DFT results

r²SCAN predicts that an N dangling bond (backed by three Al) with S in place of the N near the interface of Al2O3 on Al0.25Ga0.75N(0001) (1.3 Å into the Al0.25Ga0.75N from interface 2, the N face, (000-1), of Al0.25Ga0.75N against Al2O3) (remark: one site in one model; shallow levels aren't counted) has a defect charge q stable over the whole Al$_{0.25}$Ga$_{0.75}$N bandgap of 0.00 e.